Simulation summary

1. Ni-Cu compound Ni8Cu [I4/mmm], (110) face, 15.6 Å thick layer: GGA-PBEsol work function φ 5.06 eV